DFT results

single Re atom on free-standing graphene with a three-atom vacancy | r2SCAN+rVV10 (remark: this method missed its lab check) | E_f at the lowest-energy site (μ_Re = bulk Re) -1.49 eV | energy change on moving one Re atom from the bulk to the transition state for crossing the sheet -1.23 eV | energy of the most strongly bound site measured from the adatom state on the pristine sheet -9.29 eV | transition-state energy of through-layer migration, adatom on the pristine layer as reference -9.03 eV
single Re atom on free-standing monolayer 1H-MoS2 with a V_MoS6 vacancy complex (one Mo and its six S neighbours missing) | r2SCAN+rVV10 (remark: this method missed its lab check; includes a lasting relaxation of the sheet; the empty opening is metastable) | energy change on moving one Re atom from the bulk to the transition state for crossing the sheet 0.56 eV | transition-state energy of through-layer migration, adatom on the pristine layer as reference -5.70 eV